{"compound": "gaseous toluene", "method": "binary-encounter-Bethe (BEB) theory on Hartree-Fock orbitals with an ωB97M-V threshold", "peak value of the total electron ionisation cross-section Q_ion [Å²]": 15.4}
{"compound": "gaseous SnCl(NH2)2", "system": "name: diamidochlorotin", "method": "binary-encounter-Bethe (BEB) theory on Hartree-Fock orbitals with an ωB97M-V threshold", "remark": "not checked against measurements", "peak value of the total electron ionisation cross-section Q_ion [Å²]": 11.9, "electron kinetic energy at the ionisation cross-section peak (E_peak) [eV]": 70}
{"compound": "gaseous BF2(OH2)", "system": "name: aquadifluoroboron", "method": "binary-encounter-Bethe (BEB) theory on Hartree-Fock orbitals with an ωB97M-V threshold", "remark": "not checked against measurements", "peak value of the total electron ionisation cross-section Q_ion [Å²]": 5.83, "electron kinetic energy at the ionisation cross-section peak (E_peak) [eV]": 104}
{"compound": "gaseous Mo(CO)", "system": "name: carbonylmolybdenum", "method": "binary-encounter-Bethe (BEB) theory on Hartree-Fock orbitals with an ωB97M-V threshold", "remark": "not checked against measurements; Hartree-Fock's electronic state may differ from DFT's", "peak value of the total electron ionisation cross-section Q_ion [Å²]": 8.84, "electron kinetic energy at the ionisation cross-section peak (E_peak) [eV]": 72}